Computed values

Formula, Space group, Theory, Result, observed
CsLiCdTe2, "I-4m2, #119", r2SCAN+rVV10, heat of formation -1.07 eV/atom, -
barium iodide, "Fm-3m, #225", r²SCAN, crystal density 4.51 g/cm^3; cohesive energy per atom 3.60 eV/atom, "BaI2 (Pnma): cohesive energy = 236.3 kcal/mol; BaI2 (orthorhombic, Pnma): density = 5.15 g/cm³ (298 K)"
Ba3CaTa2O9, P-3m1, r²SCAN, K_0 136 GPa, -
Bi2Fe4O9, "Pbam, #55", r2SCANh, heat of formation -1.64 eV/atom, -
orthorhombic tungsten phosphide, -, r²SCAN, crystal density 12.27 g/cm^3; cohesive energy per atom 6.07 eV/atom; electronic density of states at the Fermi level N(E_F) 0.37 per eV per atom, "density = 12.06 g/cm³ (MnP type, direct density measurement)"
VCo2B4, "Immm, #71", r2SCAN+rVV10, shear modulus 215 GPa; Young's modulus (Y) 526 GPa, -
Rh3Zn5, "Cmmm, #65", r²SCAN, net magnetic moment μ 0.00 Bohr magnetons per atom, -
monazite-type LaAsO4, P21/c, HSE, volume 13.9 A^3/atom, -
ordered CuGaTe1.5Se0.5, "C2, #5", HSE06+D3, calculated direct gap E_g^dir 1.51 eV; calculated energy gap including spin-orbit interaction 1.31 eV; crystal density 6.07 g/cm^3; energy relative to competing phases 10 meV/atom, -
AgAlSnTe4, I-4, G0W0 with spin-orbit coupling, calculated electronic band gap 1.30 eV, -
black zinc diphosphide, -, r²SCAN, exothermicity of the O2 uptake reaction 6.33 eV per molecule; O2 uptake by weight in the first reaction step 75.4 %, -
zinc-blende gallium phosphide, -, the RPA on the bulk modulus (on r2SCAN's orbitals), bulk modulus K calculated within the RPA 91.9 GPa, bulk modulus = 88.7 GPa (zincblende)